An O atom (bonded to 1 In, 2 Ga and 1 Zn; 3.43 Å from the defect) at an O vacancy holding one H (charge -1; as H on metal; the missing O was bonded to 1 In, 1 Ga and 2 Zn; nearest metals Zn at 1.6 Å, Zn at 1.9 Å, Ga at 2.2 Å, In at 2.6 Å and Ga at 3.0 Å) in amorphous InGaZnO4 (cooled at 3 K/ps) was studied in LAK on r2SCAN geometries (remark: such values missed their lab check; a learned potential made the glass; metals trap two of the electrons, and in HSE06 such forms are almost never as stable as charge +1; the sign means little, as η is near 1), where its ¹⁷O QCC (C_Q) equals -2.45 MHz.